the gas-phase reaction TaI5 → TaI4 + I was studied in a collision-limit estimate on PBE0-D3(BJ) (remark: not checked against measurements), where its upper-bound log10 k(p→∞) at 200 °C, with k in s⁻¹ equals -3.4, its upper-bound log10 k(p→∞) at 300 °C, with k in s⁻¹ equals 0.2 and its upper-bound log10 k(p→∞) at 400 °C, with k in s⁻¹ equals 2.7.

A Ga atom (bonded to 4 O; 2.42 Å from the defect) at interstitial H (charge -1; as H on metal; nearest metals Ga at 1.6 Å, Ga at 2.4 Å, In at 2.4 Å, Zn at 2.5 Å and Zn at 3.2 Å) in amorphous multicomponent oxide with In, Ga and Zn cations in a mole ratio of 1:1:2 was studied in LAK on r2SCAN geometries (remark: such values missed their lab check; a learned potential made the glass; usually not the lowest form at this charge), where its ⁷¹Ga QCC (C_Q) equals -15.0 MHz.

Within DD-PBE0 on HSE06 geometries, N on O's site in ZrSiO4 [I41/amd] (charge 0, spin 1/2, about Cs symmetry, nucleus: Si with 3 O at 1.62 Å and 1 N at 1.71 Å, 1.71 Å from the atom with the most spin) (remark: the isotropic part lacks core polarization) is found to have a ²⁹Si isotropic hf coupling (A_xx + A_yy + A_zz)/3 of 33.9 MHz and a ²⁹Si anisotropic hyperfine parameter b (with A∥ = a + 2b) of 1.05 MHz.

Within transition-state theory on HSE06-D3(BJ)//r2SCAN+rVV10, the reaction O-H* + Mo(NtBu)2(NMe2)2 → O-Mo(NtBu)2(NMe2)* + HNMe2 (Mo(NtBu)2(NMe2)2 = bis(tert-butylimido)bis(dimethylamido)molybdenum) on methylated amorphous SiO2 with 2.8 Si-CH3/nm² and 1.4 OH/nm² (model of SiOCH) (1.45 nm² supercell, gas pressure 10 Pa) (remark: not checked against measurements; one patch of a glass that a learned potential made; the slab may have a lower form) is found to have an E_A (Arrhenius) for volatile product desorption at 250 °C of 0.62 eV and a log10 of the desorption rate constant of the gaseous product in s⁻¹ at 250 °C of 12.3.

BH2 on Ru(0001) in the presence of preadsorbed acac (2.5 ligands/nm²) (1.59 nm² cell, acac: acetylacetonate) was studied in rev-vdW-DF2 (remark: this method missed its lab check on clean surfaces), where its ΔE_form (ref. BH3(g) and H2(g)) equals -1.96 eV.

Within GGA-PBEsol, the band of the bend of GeH bonded to three Si (2 modes per cell) at the reacting site after the step AsH3(g) → AsH2* + H* (at neighbouring atoms of two dimers in one row (bare Ge and bare Ge)) on silicon (001) (clean, 2x1 reconstruction) (2.4 nm² surface cell) (remark: not checked against measurements; the product may have lower forms) is found to have an infrared intensity I_⊥ (per cell, field perpendicular to the surface plane) of 0.0 km/mol.

Within r²SCAN, tetragonal P42/nmc ZrO2 co-doped with Al on 3.12% of cation sites and F on 1.56% of anion sites (fully relaxed Zr31AlO63F supercell, one special quasi-random structure) (remark: not checked against measurements) is found to have a calculated E_g (counting any defect levels) of 4.60 eV.

the homogeneous gas reaction in which Rh(CH2CHCH2)(CO)2 oxidatively adds Si2H6 to afford Rh(CH2CHCH2)(SiH3)2(CO)2 was studied in PBE0-D3(BJ)//ωB97X-D3(BJ) (remark: the same calculation in ωB97M-V missed its lab check on transition metals' reaction enthalpies), where its enthalpy of reaction at 298 K equals -60.1 kJ/mol.